In the lab, unstrained ZnTiO3 (ilmenite, R-3) shows a static permittivity of 21 (ceramic, microwave, about 10 GHz). SG4 gives hexagonal zinc metatitanate (+2.4% biaxial strain in the (0001) plane) an ε_s of 30.
LDA predicts that AuWSe₄ (No. 10) has a density of states within about 0.4 eV of the Fermi energy of 0.444 states/eV per atom.
HSE06 gives In₂BaO₄ (No. 11) a m_e* of 0.33 m_0.
SCAN+rVV10 gives Cd2HgZnSe3S (Pmm2) (+1.2% biaxial strain in the (001) plane) a total energy per atom referenced to zero strain of 1.065 meV per atom and a ⟨σ_∥⟩ (tension positive) of 0.566 GPa.
LAK gives AuAgTa₁₀ (No. 12) a density of states within about 0.4 eV of the Fermi energy of 0.882 states/eV per atom.
r2SCAN predicts that galena (lead(II) sulfide) (+0.5% uniaxial strain along [110]) has a total energy per atom referenced to zero strain of 0.133 meV per atom and a tension-positive uniaxial stress of 0.322 GPa.
HSE06 gives SnInLaSc (No. 216) a ΔE_f of -0.5 eV/atom.
r²SCAN+D3(BJ) gives TaW5 (Cmmm) (-3.6% uniaxial strain along [001], other dimensions held) a density of states within about 0.2 eV of the Fermi energy of 0.332 states/eV per atom, a total energy per atom referenced to zero strain of 34.73 meV per atom and a tension-positive uniaxial stress of -20.20 GPa.